{"compound": "regular Si-N bond near the interface of nitrided SiO₂ on the polar faces of 4H-SiC", "system": "1.6 Å into the amorphous SiO2 from interface 1, the Si face, (0001), of 4H-SiC against nitrided SiO2, total charge 0, reaction: Si-N + HF → Si-F + H-N", "method": "r²SCAN", "remark": "one path at one site in one model; may include a change elsewhere in the stack; not checked against measurements", "forward activation energy [eV]": 1.21, "backward barrier [eV]": 1.32, "energy difference between final and initial states, E_f − Ei [eV]": -0.10}
{"compound": "dangling bond of Si3≡Si• type near the Si(001)/SiO₂ interface (model 3)", "system": "0.8 Å into the Si from interface 2, total charge 0, reaction: Si• + H2O → Si-OH + H", "method": "LC-ωPBE", "remark": "one path at one site in one model; the bonds that change differ from those named; the released atom ends up bonded, not free; the reactants have a lower arrangement; not checked against measurements", "forward activation energy [eV]": 0.90}